Compound, System, Functional, Remark, Result
InGaZnO4 in the amorphous state, "Ga atom (bonded to 4 O; 3.70 Å from the defect) at an O vacancy holding one H (charge +1; as H on metal; the missing O was bonded to 2 In and 1 Ga; nearest metals Ga at 1.8 Å, In at 2.2 Å, In at 3.0 Å, Ga at 3.7 Å and Ga at 3.7 Å)", LAK on r2SCAN geometries, such values missed their lab check; a learned potential made the glass, quadrupole interaction constant C_Q of the ⁷¹Ga nucleus -14.6 MHz
"amorphous mixed oxide of indium, gallium and zinc in the atomic proportions 1:2:1", "Ga atom (neighbours O at 1.83, 1.85 and 1.89 Å; H at 1.61 Å; nearest metal Ga at 2.98 Å; 1.61 Å from the defect) at an O vacancy holding one H (charge +1; as H on metal; the missing O was bonded to 1 In, 2 Ga and 1 Zn; nearest metals Ga at 1.8 Å, In at 2.0 Å, Ga at 2.5 Å, Zn at 2.6 Å and Ga at 3.7 Å)", r2SCAN, such values missed their lab check; a learned potential made the glass, quadrupole interaction constant C_Q of the ⁷¹Ga nucleus 16.5 MHz; quadrupolar asymmetry 0.16
"amorphous mixed oxide of indium, gallium and zinc in the atomic proportions 1:4:1", "Ga atom (bonded to 6 O; 3.71 Å from the defect) at interstitial H (charge -1; as H on metal; nearest metals Ga at 1.6 Å, Ga at 2.9 Å, Ga at 3.1 Å, In at 3.2 Å and In at 3.2 Å)", HSE06 on r2SCAN geometries, such values missed their lab check; a learned potential made the glass; usually not the lowest form at this charge; includes a lasting rearrangement of the glass, quadrupole interaction constant C_Q of the ⁷¹Ga nucleus -20.6 MHz
"amorphous mixed oxide of indium, gallium and zinc in the atomic proportions 1:3:2", "Ga atom (bonded to 4 O at 1.81 to 1.94 Å), defect-free, quenched sample 3", HSE06 on r2SCAN geometries, such values missed their lab check; a learned potential made the glass, quadrupole interaction constant C_Q of the ⁷¹Ga nucleus -18.7 MHz
Ga2O3 in the amorphous state, "Ga atom (bonded to 5 O; 3.77 Å from the defect) at interstitial H (charge -1; as H on metal; nearest metals Ga at 1.6 Å, Ga at 2.8 Å, Ga at 2.9 Å, Ga at 3.0 Å and Ga at 3.2 Å)", HSE06 on r2SCAN geometries, such values missed their lab check; a learned potential made the glass; usually not the lowest form at this charge, quadrupole interaction constant C_Q of the ⁷¹Ga nucleus 18.7 MHz
"amorphous mixed oxide of indium, gallium and zinc in the atomic proportions 1:3:6", "Ga atom (neighbours O at 1.82, 1.83 and 1.91 Å; H at 1.60 Å; nearest metal Zn at 2.97 Å; 1.6 Å from the defect) at interstitial H (charge -1; as H on metal; nearest metals Ga at 1.6 Å, Zn at 2.0 Å, Zn at 2.1 Å, Zn at 3.2 Å and Zn at 3.3 Å)", LAK on r2SCAN geometries, such values missed their lab check; a learned potential made the glass; usually not the lowest form at this charge, quadrupole interaction constant C_Q of the ⁷¹Ga nucleus 16.5 MHz; quadrupolar asymmetry 0.61
amorphous oxide of Ga and Zn in the atomic ratio 5:1, "Ga atom (bonded to 4 O; 2.30 Å from the defect) at interstitial H (charge -1; as a hydroxyl; nearest metals Ga at 2.3 Å, Zn at 2.4 Å, Ga at 2.5 Å, Ga at 2.6 Å and Ga at 2.7 Å)", r2SCAN, "such values missed their lab check; a learned potential made the glass; metals trap two of the electrons, and in HSE06 such forms are almost never as stable as charge +1; includes a lasting rearrangement of the glass", quadrupole interaction constant C_Q of the ⁷¹Ga nucleus 14.6 MHz; quadrupolar asymmetry 0.63
amorphous In-Ga-Zn oxide (In:Ga:Zn = 5:1:3), "Ga atom (bonded to 5 O; 3.26 Å from the defect) at interstitial H (charge +1; as a hydroxyl; nearest metals In at 2.5 Å, In at 2.7 Å, Zn at 2.8 Å, In at 2.9 Å and In at 3.0 Å)", LAK on r2SCAN geometries, such values missed their lab check; a learned potential made the glass, quadrupole interaction constant C_Q of the ⁷¹Ga nucleus -26.0 MHz
amorphous oxide of Ga and Zn in the atomic ratio 2:1, "Ga atom (bonded to 4 O; 3.69 Å from the defect) at an O vacancy holding one H (charge +1; as H on metal; the missing O was bonded to 3 Ga; nearest metals Ga at 1.8 Å, Ga at 2.0 Å, Ga at 2.3 Å, Ga at 3.3 Å and Zn at 3.4 Å)", r2SCAN, such values missed their lab check; a learned potential made the glass, quadrupole interaction constant C_Q of the ⁷¹Ga nucleus -10.6 MHz; quadrupolar asymmetry 0.54
amorphous In-Ga oxide (In:Ga = 1:1), "Ga atom (bonded to 4 O at 1.79 to 1.93 Å), defect-free, quenched sample 2", HSE06 on r2SCAN geometries, such values missed their lab check; a learned potential made the glass, quadrupole interaction constant C_Q of the ⁷¹Ga nucleus 22.8 MHz
amorphous In-Ga oxide (In:Ga = 1:5), "Ga atom (bonded to 4 O; 3.81 Å from the defect) at interstitial H (charge -1; as H on metal; nearest metals Ga at 1.7 Å, Ga at 1.8 Å, Ga at 2.3 Å, Ga at 2.8 Å and In at 3.3 Å)", LAK on r2SCAN geometries, such values missed their lab check; a learned potential made the glass; usually not the lowest form at this charge, quadrupole interaction constant C_Q of the ⁷¹Ga nucleus -18.2 MHz
amorphous oxide of Ga and Zn in the atomic ratio 1:2, "Ga atom (bonded to 4 O; 3.69 Å from the defect) at an O vacancy holding one H (charge +1; as H on metal; the missing O was bonded to 2 Ga and 2 Zn; nearest metals Ga at 1.7 Å, Zn at 2.5 Å, Zn at 2.7 Å, Zn at 3.4 Å and Ga at 3.6 Å)", LAK on r2SCAN geometries, such values missed their lab check; a learned potential made the glass; includes a lasting rearrangement of the glass, quadrupole interaction constant C_Q of the ⁷¹Ga nucleus 29.0 MHz
amorphous oxide of Ga and Zn in the atomic ratio 1:1, "Ga atom (bonded to 4 O; 3.21 Å from the defect) at an O vacancy holding one H (charge +1; as H on metal; the missing O was bonded to 1 Ga and 3 Zn; nearest metals Zn at 1.7 Å, Zn at 1.8 Å, Zn at 2.6 Å, Ga at 3.2 Å and Ga at 3.2 Å)", r2SCAN, such values missed their lab check; a learned potential made the glass; includes a lasting rearrangement of the glass, quadrupole interaction constant C_Q of the ⁷¹Ga nucleus 19.4 MHz; quadrupolar asymmetry 0.50
"amorphous mixed oxide of indium, gallium and zinc in the atomic proportions 3:1:2", "Ga atom (with a share of the trapped electrons; neighbours O at 1.86, 1.88 and 1.97 Å; nearest metal In at 2.61 Å; 4.73 Å from the defect) at interstitial H (charge -1; as a hydroxyl; nearest metals In at 2.3 Å, In at 2.4 Å, In at 2.4 Å, In at 2.8 Å and In at 2.9 Å)", HSE06 on r2SCAN geometries, "such values missed their lab check; a learned potential made the glass; it may ionize in a larger cell; metals trap two of the electrons, and in HSE06 such forms are almost never as stable as charge +1; the sign means little, as η is near 1", quadrupole interaction constant C_Q of the ⁷¹Ga nucleus 17.2 MHz; quadrupolar asymmetry 0.99
amorphous In-Ga-Zn oxide (In:Ga:Zn = 4:2:3), "Ga atom (bonded to 6 O; to 5 O without the defect; 2.50 Å from the defect) at interstitial H (charge +1; as a hydroxyl; nearest metals Ga at 2.5 Å, In at 2.5 Å, In at 2.6 Å, Ga at 2.7 Å and In at 2.8 Å)", HSE06 on r2SCAN geometries, such values missed their lab check; a learned potential made the glass, quadrupole interaction constant C_Q of the ⁷¹Ga nucleus 13.2 MHz
"amorphous mixed oxide of indium, gallium and zinc in the atomic proportions 2:1:3", "Ga atom (neighbours O at 1.83, 1.85 and 1.85 Å; H at 1.68 Å; nearest metal In at 3.04 Å; 1.68 Å from the defect) at an O vacancy holding one H (charge +1; as H on metal; the missing O was bonded to 1 In, 1 Ga and 2 Zn; nearest metals Ga at 1.8 Å, Zn at 2.0 Å, Zn at 2.4 Å, In at 2.6 Å and Zn at 3.5 Å)", r2SCAN, such values missed their lab check; a learned potential made the glass, quadrupole interaction constant C_Q of the ⁷¹Ga nucleus -9.2 MHz; quadrupolar asymmetry 0.50
amorphous In-Ga-Zn oxide (In:Ga:Zn = 1:1:2), "Ga atom (bonded to 4 O at 1.81 to 1.86 Å), defect-free, quenched sample 2", r2SCAN with semicore states, such values missed their lab check; a learned potential made the glass, quadrupole interaction constant C_Q of the ⁷¹Ga nucleus 13.6 MHz